{"compound": "Mo₄BiAgO₁₄", "space_group": "I4, tetragonal", "method": "r2SCAN", "occupation n_4d per Mo atom": 3.4, "barycentre of the filled part of the Mo 4d band referenced to the valence band edge E_v [eV]": -4.57, "occupation n_2p per O atom": 4.7, "barycentre of the filled part of the O 2p band referenced to the valence band edge E_v [eV]": -3.01}
{"compound": "Lu₂Ge₂O₇", "space_group": "P-1, triclinic", "method": "r2SCAN", "occupation n_5d per Lu atom": 1.1, "barycentre of the filled part of the Lu 5d band referenced to the valence band edge E_v [eV]": -2.80, "occupation n_4f per Lu atom": 14, "barycentre of the filled part of the Lu 4f band referenced to the valence band edge E_v [eV]": -1.73, "occupation n_4s per Ge atom": 0.5, "barycentre of the filled part of the Ge 4s band referenced to the valence band edge E_v [eV]": -6.82}
{"compound": "Bi₃Ba₅O", "space_group": "I4/mcm, tetragonal", "method": "r²SCAN+rVV10", "occupation n_2p per O atom": 5.3, "barycentre of the filled part of the O 2p band referenced to the valence band edge E_v [eV]": -3.18}
{"compound": "CaV2B6", "space_group": "Immm", "method": "r2SCAN", "occupation n_3d per V atom": 3.9, "occupied V 3d band centre relative to E_F [eV]": -2.84, "occupation n_2p per B atom": 2.6, "occupied B 2p band centre relative to E_F [eV]": -4.60}
{"compound": "C5H8FNO2", "space_group": "P212121", "method": "r²SCAN+rVV10", "occupation n_2p per N atom": 3.6, "barycentre of the filled part of the N 2p band referenced to the valence band edge E_v [eV]": -6.72, "occupation n_2p per F atom": 5.4, "barycentre of the filled part of the F 2p band referenced to the valence band edge E_v [eV]": -4.58}
{"compound": "Zn₂Co₂Mo", "space_group": "Cmmm, orthorhombic", "method": "r2SCAN", "occupation n_4d per Mo atom": 5.4, "occupied Mo 4d band centre relative to E_F [eV]": -2.89, "occupation n_3d per Co atom": 7.8, "occupied Co 3d band centre relative to E_F [eV]": -2.32, "occupation n_3d per Zn atom": 10, "occupied Zn 3d band centre relative to E_F [eV]": -7.41}
{"compound": "ThYbSi₂O₇", "space_group": "C2, monoclinic", "method": "r2SCAN", "occupation n_5f per Th atom": 0.6, "barycentre of the filled part of the Th 5f band referenced to the valence band edge E_v [eV]": -6.48, "occupation n_3p per Si atom": 0.8, "barycentre of the filled part of the Si 3p band referenced to the valence band edge E_v [eV]": -8.68, "occupation n_2p per O atom": 4.8, "barycentre of the filled part of the O 2p band referenced to the valence band edge E_v [eV]": -7.03}
{"compound": "RuPrSi", "space_group": "P4/nmm, tetragonal", "method": "r2SCAN", "occupation n_5d per Pr atom": 2.2, "occupied Pr 5d band centre relative to E_F [eV]": -1.89, "occupation n_4d per Ru atom": 7.5, "occupied Ru 4d band centre relative to E_F [eV]": -2.48, "occupation n_3p per Si atom": 2.7, "occupied Si 3p band centre relative to E_F [eV]": -3.06}
{"compound": "CoNiGa3", "space_group": "Imma", "method": "r2SCAN", "occupation n_3d per Co atom": 8.0, "occupied Co 3d band centre relative to E_F [eV]": -1.82, "occupation n_3d per Ni atom": 8.9, "occupied Ni 3d band centre relative to E_F [eV]": -2.30, "occupation n_4s per Ga atom": 1.1, "occupied Ga 4s band centre relative to E_F [eV]": -7.16}
{"compound": "Au₇Mn₃", "space_group": "C2/m, monoclinic", "method": "r2SCAN", "occupation n_3d per Mn atom": 5.4, "occupied Mn 3d band centre relative to E_F [eV]": -3.68, "occupation n_5d per Au atom": 9.7, "occupied Au 5d band centre relative to E_F [eV]": -4.85}
{"compound": "ZnIrRhBa", "space_group": "R3m, rhombohedral", "method": "r2SCAN", "occupation n_5p per Ba atom": 6.0, "occupied Ba 5p band centre relative to E_F [eV]": -13.79, "occupation n_4d per Rh atom": 8.5, "occupied Rh 4d band centre relative to E_F [eV]": -2.62, "occupation n_5d per Ir atom": 8.3, "occupied Ir 5d band centre relative to E_F [eV]": -2.47}
{"compound": "KH2PO4", "space_group": "P-1", "method": "r2SCAN", "occupation n_3p per K atom": 6.0, "barycentre of the filled part of the K 3p band referenced to the valence band edge E_v [eV]": -10.77, "occupation n_1s per H atom": 0.4, "barycentre of the filled part of the H 1s band referenced to the valence band edge E_v [eV]": -7.63, "occupation n_3p per P atom": 1.1, "barycentre of the filled part of the P 3p band referenced to the valence band edge E_v [eV]": -5.11}
{"compound": "Y8C3NSe4", "space_group": "R-3m", "method": "r2SCAN", "occupation n_4d per Y atom": 1.7, "occupied Y 4d band centre relative to E_F [eV]": -3.08, "occupation n_2p per C atom": 3.4, "occupied C 2p band centre relative to E_F [eV]": -1.96, "occupation n_2p per N atom": 4.2, "occupied N 2p band centre relative to E_F [eV]": -3.34}
{"compound": "TaNb12Rh3", "space_group": "Pmmm", "method": "r2SCAN", "occupation n_5d per Ta atom": 3.9, "occupied Ta 5d band centre relative to E_F [eV]": -1.91, "occupation n_4d per Nb atom": 4.2, "occupied Nb 4d band centre relative to E_F [eV]": -2.12, "occupation n_4d per Rh atom": 8.1, "occupied Rh 4d band centre relative to E_F [eV]": -3.14}
{"compound": "K2PuF7", "space_group": "C2/c", "method": "r²SCAN+U", "occupation n_3p per K atom": 6.0, "barycentre of the filled part of the K 3p band referenced to the valence band edge E_v [eV]": -9.48, "occupation n_6d per Pu atom": 1.2, "barycentre of the filled part of the Pu 6d band referenced to the valence band edge E_v [eV]": -3.04, "occupation n_5f per Pu atom": 4.3, "barycentre of the filled part of the Pu 5f band referenced to the valence band edge E_v [eV]": -1.60}
{"compound": "Ca6In5Sn", "space_group": "Cmmm", "method": "r2SCAN", "occupation n_5s per In atom": 1.6, "occupied In 5s band centre relative to E_F [eV]": -5.32, "occupation n_5p per In atom": 2.7, "occupied In 5p band centre relative to E_F [eV]": -1.65, "occupation n_5s per Sn atom": 1.7, "occupied Sn 5s band centre relative to E_F [eV]": -7.19}
{"compound": "Sm3GaO6", "space_group": "Cmc21", "method": "r2SCAN", "occupation n_5d per Sm atom": 1.2, "barycentre of the filled part of the Sm 5d band referenced to the valence band edge E_v [eV]": -2.15, "occupation n_4s per Ga atom": 0.6, "barycentre of the filled part of the Ga 4s band referenced to the valence band edge E_v [eV]": -5.36, "occupation n_4p per Ga atom": 0.8, "barycentre of the filled part of the Ga 4p band referenced to the valence band edge E_v [eV]": -2.89}
{"compound": "Ni4Ir2GaSi", "space_group": "P-4m2", "method": "r2SCAN", "occupation n_3d per Ni atom": 8.8, "occupied Ni 3d band centre relative to E_F [eV]": -2.23, "occupation n_5d per Ir atom": 8.1, "occupied Ir 5d band centre relative to E_F [eV]": -3.55, "occupation n_4s per Ga atom": 1.2, "occupied Ga 4s band centre relative to E_F [eV]": -7.91}
{"compound": "CmZr₂F₁₂", "space_group": "C2/m, monoclinic", "method": "r2SCAN", "Cm 6d orbital occupancy per atom": 1.0, "Cm 6d band centre vs. E_F (occupied states) [eV]": -3.11, "Cm 5f orbital occupancy per atom": 6.6, "Cm 5f band centre vs. E_F (occupied states) [eV]": -1.06, "occupation n_4d per Zr atom": 1.4, "occupied Zr 4d band centre relative to E_F [eV]": -3.29}
{"compound": "Zn₂CuPd₃", "space_group": "Cmmm, orthorhombic", "method": "r2SCAN", "occupation n_4d per Pd atom": 9.6, "occupied Pd 4d band centre relative to E_F [eV]": -3.30, "occupation n_3d per Cu atom": 9.8, "occupied Cu 3d band centre relative to E_F [eV]": -2.40, "occupation n_3d per Zn atom": 10, "occupied Zn 3d band centre relative to E_F [eV]": -7.49}
{"compound": "Cu₂PdMg₃", "space_group": "P-3m1, trigonal", "method": "r2SCAN", "occupation n_4d per Pd atom": 9.7, "occupied Pd 4d band centre relative to E_F [eV]": -3.30, "occupation n_3d per Cu atom": 9.9, "occupied Cu 3d band centre relative to E_F [eV]": -3.11}
{"compound": "IrZr₄Si", "space_group": "P4/mcc, tetragonal", "method": "r2SCAN", "occupation n_4d per Zr atom": 3.0, "occupied Zr 4d band centre relative to E_F [eV]": -1.66, "occupation n_5d per Ir atom": 7.9, "occupied Ir 5d band centre relative to E_F [eV]": -3.24, "occupation n_3p per Si atom": 3.0, "occupied Si 3p band centre relative to E_F [eV]": -2.84}
{"compound": "GaCr₄W", "space_group": "F-43m, cubic", "method": "r2SCAN", "occupation n_4p per Ga atom": 2.4, "occupied Ga 4p band centre relative to E_F [eV]": -4.05}
{"compound": "Fr2TlGdF6", "space_group": "Fm-3m", "method": "r2SCAN", "occupation n_4f per Gd atom": 7.1, "barycentre of the filled part of the Gd 4f band referenced to the valence band edge E_v [eV]": -1.97, "occupation n_2p per F atom": 5.6, "barycentre of the filled part of the F 2p band referenced to the valence band edge E_v [eV]": -2.84}